Within HSE06, In-site Ca in bixbyite In2O3 (charge 0, spin 1/2, on the In site with 6 O at a mean 2.18 Å, about C1 symmetry, nucleus: In with 6 O at 2.13 to 2.29 Å, 4.83 Å from the atom with the most spin) (remark: a lower, rearranged state exists) is found to have a ¹¹⁵In nuclear quadrupole coupling constant of -98.0 MHz, an asymmetry parameter of the electric-field-gradient (EFG) tensor of 0.88, a Voronoi spin population of the atom of 0.000 electrons, a s-orbital spin population in the atom's PAW sphere of -0.002 electrons, a p-projected spin magnetization within the atom's PAW sphere of -0.001 electrons and a d-orbital spin population in the atom's PAW sphere of 0.002 electrons.
A vacancy of Ga in InGaZnO4 (P2/m) (Ga and Zn ordered in rows, charge 0, spin 1/2, about C1 symmetry, nucleus: In with 6 O at 2.12 to 2.34 Å, 2.34 Å from the atom with the most spin) was studied in PBEsol on HSE06 geometries (remark: the state is in doubt), where its ¹¹⁵In nuclear quadrupole coupling constant equals 196 MHz and its Voronoi spin population of the atom equals 0.011 electrons.